Simulation summary

Q: What does CCSD(T)//ωB97X-D3(BJ) give for the gas-phase reaction H2O + Si(NH2)4 → NH3 + Si(OH)(NH2)3 (second reactant: a molecular model of an amino group; surface modeled: silicon nitride) (remark: not checked against measurements)?
A: The activation enthalpy at 298 K (from separated reactants, singlet path) is 78.0 kJ/mol.

Task: estimate the RPBE//rev-vdW-DF2 result for PH₃ on the mixed aluminum/iridium-terminated IrAl (110) surface (remark: the same calculation in rev-vdW-DF2 missed its lab check on binding energies).
Answer: harmonic free energy of adsorption at 10 Pa (200 °C) -0.10 eV, harmonic free energy of adsorption at 10 Pa (300 °C) 0.13 eV and harmonic free energy of adsorption at 10 Pa (400 °C) 0.36 eV

Task: estimate the r2SCAN + defect scattering theory result for off-center C on Re's site in Re₂Al (I4/mmm, tetragonal) (remark: not checked against measurements).
Answer: residual resistivity in the dilute limit (averaged over directions) 39.8 μΩ cm per at.%, residual resistivity in the dilute limit (along a) 32.6 μΩ cm per at.% and residual resistivity in the dilute limit (along c) 54.2 μΩ cm per at.%

Task: estimate the HSE06 at r2SCAN's lattice result for the Si_Hf-Hᵢ associate in monoclinic HfO₂ (charge +1, C1 symmetry, local vibrational mode: the highest of 6, mainly a stretch of O-H) (remark: rough, as the stretch pulls hard on its neighbours).
Answer: harmonic wavenumber 3351 cm-1

Q: What does transition-state theory on rev-vdW-DF2//r2SCAN+rVV10 give for the reaction O-H* + Ru(tmm)(CO)3 → O-Ru(CO)3(tmm·H)* (Ru(tmm)(CO)3 = tricarbonyl(trimethylenemethane)ruthenium) at a full inhibitor layer of pivalic acid (bound by tBuCOOH + OH* → C5H9O2* + H2O; 2.8 per nm²) on a-SiO₂ slab with 4.1 surface OH per nm² (1.45 nm² periodic slab, gas held at 10 Pa) (remark: not checked against measurements; one patch of a glass that a learned potential made; the slab has a lower form; with estimated vibrations)?
A: The log10 of the rate constant of the reaction from the adsorbed state in s⁻¹ (250 °C) is -9.6.

Task: estimate the r2SCAN+rVV10 result for Ca-substituted perovskite SrZrO₃ (6 Ca on Sr sites per 8 formula units) (SQS, no configurational averaging, zero stress, space group: P21/m) (remark: not checked against measurements).
Answer: computed band gap 4.5 eV

Q: What does r2SCAN+rVV10 give for the coincidence interface of Cu(111) with Ta-terminated trigonal Ta2N(0001) (matched at 13:9 surface cells, rotated by 13.9°, Ta2N strained by -1.2% and -1.2%) (remark: not checked against measurements; an idealized interface)?
A: The work of cleaving inside the Cu, leaving its interfacial layer attached is 3.54 J/m².

Q: What does DFT (PBEsol) give for interstitial Fe in C (Fd-3m) (in the lowest form on its migration path) (remark: the same calculation in r2SCAN missed its lab check)?
A: The relaxation volume (charge +1, Fermi level at the valence band top) is 14.8 Å³ and the relaxation volume (charge +1, Fermi level at the conduction band bottom) is 15.7 Å³.

Task: estimate the HSE06+rVV10 on r2SCAN+rVV10 geometries result for one Ti atom on free-standing monolayer 1H-WSe2 with two neighbouring Se vacancies in the upper face (where it lands from above, in a periodic sheet of 79 atoms).
Answer: highest filled level relative to the vacuum (on the atom's side) -5.30 eV and lowest empty level relative to the vacuum (on the atom's side) -3.80 eV

Task: estimate the PBEsol ΔSCF on r2SCAN+rVV10 geometries result for an S atom (in SH; bonded to H, and to Si of the surface) of reacted H2S (split into SH (on Si) and H (on Ge)) on bare Si0.5Ge0.5(100), with buckled dimers (p(2×2)) (coverage 0.82 per nm²) (remark: not checked against measurements; one random arrangement of the alloy; other products may be lower).
Answer: core-level S 2p3/2 binding-energy shift (relative to S bonded to 2 H in gaseous H2S) -3.05 eV

Task: estimate the r2SCAN+rVV10 result for pseudomorphic W on Au(111) (3 monolayers).
Answer: work function 4.77 eV, shortest distance from the first layer to substrate Au 2.82 Å, Bader charge per atom of the first layer 0.31 e, magnitude of the top layer's Hirshfeld spin moment per atom 0.00 μB and top layer's d-band centre relative to the Fermi level 0.09 eV

Task: estimate the PBE0-D3(BJ)//ωB97X-D3(BJ) result for the gas-phase ion-pair formation e⁻ + GaH2Et → GaHEt⁺ + H⁻ + e⁻ (remark: not checked against measurements).
Answer: thermochemical threshold energy at 0 K 9.00 eV

Task: estimate the PBE0-D3(BJ) on r2SCAN+rVV10 geometries result for one H2 molecule in Ta₂O₅ glass (bottleneck geometry for a single cell: centre to nearest atom of the empty glass 1.5 Å, ring composition 8 Ta and 8 O, shortest guest–glass separation H···O 1.86 Å) (remark: not checked against measurements; a learned potential made the glass; bonds of the glass change; a lower path may be missing; the top is approximate, as no saddle converged).
Answer: barrier to permeation (highest point of the easiest path through the glass, relative to the free gas) 0.91 eV and barrier to diffusion (highest point of the easiest path through the glass, relative to the lowest site) 1.02 eV

Task: estimate the RPBE//rev-vdW-DF2 result for the surface reaction Ti(NH)F₃_ads → Ti(NH)F₂_ads + F_ads on TiN(100), N/Ti termination.
Answer: activation barrier from the adsorbed reactant 1.34 eV

Task: estimate the PBE0-D3(BJ)/SMD//B3LYP-D4 result for the aqueous cleavage of the Si-O bond of Si(C2H5)(OH)2-OSiH3 (a cluster model of a low-k film or a silane's monolayer) by acid hydrolysis with H3O⁺ (3 additional explicit water molecules, 1 M etchant, associative mechanism) (remark: this method missed its lab check; probably too high, as the hydronium must stay beside the bond).
Answer: Gibbs energy of the reactant complex relative to the separated reactants (25 °C) 26.0 kJ/mol, Gibbs energy of the first transition state relative to the separated reactants (Si-O forms and 2 H transfers, 25 °C) 91.3 kJ/mol, Gibbs energy of the intermediate relative to the separated reactants (adduct, 25 °C) 90.1 kJ/mol, Gibbs energy of the second transition state relative to the separated reactants (Si-O breaks and H transfer, 25 °C) 90.1 kJ/mol and Gibbs energy of the product complex relative to the separated reactants (25 °C) 46.0 kJ/mol

Q: What does harmonic transition-state theory on optB88-vdW//rev-vdW-DF2 give for CHCHCCH* dissociation to CHCHC* and CH* on the mixed Ni/Si termination of NiSi(010) (b < a < c setting) (remark: the same calculation in rev-vdW-DF2 missed its lab check on barriers; a much lower path may exist)?
A: The log10 of the forward rate constant in s⁻¹ (200 °C) is -6.9, the log10 of the forward rate constant in s⁻¹ (300 °C) is -3.4, the log10 of the forward rate constant in s⁻¹ (400 °C) is -1.0 and the log10 of the backward rate constant in s⁻¹ (300 °C, per site at unit coverages) is -4.1.

Q: What does optB88-vdW//r2SCAN+rVV10 give for the reaction Hf(NMe2)4 → C8H23HfN4* + H* (by C-H scission; Hf(NMe2)4 = tetrakis(dimethylamido)hafnium) at a full inhibitor layer of pivalic acid (bound by tBuCOOH → C5H9O2* + ½ H2; 3.4 per nm²), less one molecule per cell, on bare Cu(111) (1.48 nm² cell) (remark: not checked against measurements; no path to this product was searched; the inhibitors move aside, over an unknown barrier)?
A: The reaction energy (from the separated reactants to the adsorbed products) is -0.83 eV.

Q: What does DFT (PBEsol) give for anatase TiO₂:Al,H (1 Al replacing Ti, 1 interstitial H, 8-formula-unit cell) (lowest-energy config. found, stress = 0, SG P1, ideal anatase axes, a ≤ b, single domain, const. strain, T = 0 K) (remark: the same calculation in r2SCAN+rVV10 missed its lab check)?
A: The permittivity between fields of ±1 MV/cm (along b) is 54.9, the polarization induced by 1 MV/cm (along b, in the stiffer sense) is 4.74 μC/cm², the energy density stored at 1 MV/cm (along b, in the stiffer sense) is 2.34 J/cm³, the polarization induced by 1 MV/cm (along b, in the softer sense) is 4.81 μC/cm² and the energy density stored at 1 MV/cm (along b, in the softer sense) is 2.38 J/cm³.

Task: estimate the DFT (r2SCAN) result for Rhᵢ in Si (most stable geometry for each charge state).
Answer: lowest principal value of the elastic dipole (positive if it expands the crystal) (charge -1, Fermi level at the valence band top) 1.3 eV, middle principal value of the elastic dipole (positive if it expands the crystal) (charge -1, Fermi level at the valence band top) 3.1 eV and highest principal value of the elastic dipole (positive if it expands the crystal) (charge -1, Fermi level at the valence band top) 3.1 eV

Task: estimate the DFT (r2SCAN) result for Mo₃Al (Pm3̄n, cubic) (remark: not checked against measurements).
Answer: bulk ballistic conductance per area at 300 K (along [1-21]) 0.520 ×10¹⁵ S/m²

Q: What does transition-state theory on PBE0-D3(BJ) give for the gas-phase reaction Mg(OMe)2 → MgH(OMe) + HCHO (remark: not checked against measurements; the saddle lies below the separated products)?
A: The log10 of the high-pressure rate constant in s⁻¹ (200 °C) is -4.2, the log10 of the high-pressure rate constant in s⁻¹ (300 °C) is -0.9 and the log10 of the high-pressure rate constant in s⁻¹ (400 °C) is 1.4.

Task: estimate the r2SCAN+rVV10//rev-vdW-DF2 result for the elementary step H₂O* + * → OH* + H* on Mo₃Si(110) with Si termination (remark: the same calculation in rev-vdW-DF2 missed its lab check).
Answer: activation barrier from the adsorbed reactant 1.02 eV and energy of the transition state relative to the gas-phase reactant 0.32 eV

Q: What does scalar-relativistic CCSD(T) give for an isolated pair of neutral H and Hf atoms (lowest electronic state found, head-on collision, by centre-of-mass energy) (remark: not checked against measurements)?
A: The distance of closest approach (at 300 eV) is 0.3643 Å, the distance of closest approach (at 1000 eV) is 0.2209 Å and the distance of closest approach (at 3000 eV) is 0.1273 Å.

Task: estimate the transition-state theory on r2SCAN+rVV10 result for HfCl4 adsorbed on a full inhibitor layer of aniline (bound by aniline + OH* → C6H6N* + H2O; 4.2 per nm²) on Cu₂O(100) with a bridging OH density of 5.6 nm⁻², as a model of the native oxide on Cu (1.43 nm² periodic slab, gas held at 10 Pa) (remark: not checked against measurements; the adsorbed precursor has a lower state, perhaps behind a barrier; with estimated vibrations).
Answer: log10 of the equilibrium fractional coverage by the intact molecule, ignoring reactions (250 °C) -8.6

Task: estimate the HSE06-D3//r2SCAN+rVV10 result for octafluorocyclobutane adsorbed on hydroxylated hexagonal La2O3(0001), with 10.0 OH per nm² (molecularly adsorbed at 0.83 per nm²) (remark: not checked against measurements; one of several forms of this termination; the surface is metastable, as it has a lower form; a bond of the surface opens).
Answer: adsorption energy (negative if bound) -0.45 eV

Task: estimate the r2SCAN+rVV10 result for polar orthorhombic (Pca21) ZrO₂ with Gd on 6.25% of the cation sites and compensating vacancies on 1.56% of the O sites ((001) film, -1% biaxial strain, Zr₃₀Gd₂O₆₃ SQS cell, homogeneous polarization switching via Pbcm with O crossing the cation planes) (remark: not checked against measurements).
Answer: switching barrier 143.4 meV per formula unit, energy of the reversed state relative to the start, with the dopants left in place 17.0 meV per formula unit and spontaneous polarization (half the charge switched along c) 67.8 μC/cm²

Q: What does LAK with a full core hole on r2SCAN geometries give for an O atom (neighbours Ga at 1.91 Å (which has 5 O), Zn at 2.08 Å (4 O), Zn at 2.09 Å (4 O), In at 2.21 Å (6 O); 2.25 Å from the defect) at an O vacancy (charge +2; the missing O was bonded to 1 In, 1 Ga and 2 Zn; nearest metals Zn at 1.7 Å, In at 2.3 Å, Ga at 2.5 Å, Zn at 3.1 Å and Zn at 3.3 Å) in amorphous 1:1:2 indium-gallium-zinc oxide (broadened by 1 eV, energy scale aligned to the experimental peak of ZnO) (remark: such values missed their lab check; a learned potential made the glass; includes a lasting rearrangement of the glass)?
A: The onset of the O K-edge absorption (where the cross-section reaches 0.25 Mb) is 532.00 eV, the centroid of the O K-edge absorption (over 528 to 548 eV) is 538.50 eV, the peak energy of the O K-edge absorption (1st of 4 peaks) is 533.5 eV, the peak energy of the O K-edge absorption (2nd of 4 peaks) is 536.3 eV, the peak energy of the O K-edge absorption (3rd of 4 peaks) is 543.2 eV and the peak energy of the O K-edge absorption (4th of 4 peaks) is 545.7 eV.

Q: What does ωB97M-V//ωB97X-D3(BJ) give for the gas-phase dissociation Si(O)H(OH)⁻ → Si(O)H⁻ + OH (remark: not checked against measurements)?
A: The dissociation energy at 0 K is 3.85 eV.

Q: What does DFT (r2SCAN) give for the (301)[010] symmetric tilt grain boundary in β-Sn (remark: this method missed its lab check; r2SCAN puts another bulk phase lower; may depend on the cell's size; sensitive to the k-points)?
A: The grain boundary energy is 0.086 J/m² and the excess volume per area is -0.20 Å.

Q: What does ωB97X-D3(BJ) give for gaseous AlMe(NMe2) (name: (dimethylamido)(methyl)aluminium)?
A: The Al-C distance (center to ligand) is 1.972 Å, the Al-N distance is 1.788 Å and the C-Al-N angle is 117 degrees.

Q: What does RPBE give for an O vacancy near the interface of amorphous HfO2 on amorphous SiO2 (5.5 Å into the amorphous HfO2 from interface 1, total charge 0, reaction: the O vacancy + H2 → 2 H on its cations) (remark: one path at one site in one model; not checked against measurements)?
A: The forward barrier is 0.06 eV, the reverse barrier is 2.09 eV and the reaction energy (final less initial state) is -2.03 eV.

Q: What does scalar-relativistic r2SCAN give for a two-atom system of uncharged P and Tl in free space (lowest electronic state identified)?
A: The highest occupied orbital energy (1.2 Å apart) is -6.49 eV, the highest occupied orbital energy (1.3 Å apart) is -6.34 eV, the highest occupied orbital energy (1.4 Å apart) is -6.21 eV, the highest occupied orbital energy (1.5 Å apart) is -6.08 eV, the highest occupied orbital energy (1.6 Å apart) is -5.96 eV and the highest occupied orbital energy (1.8 Å apart) is -5.69 eV.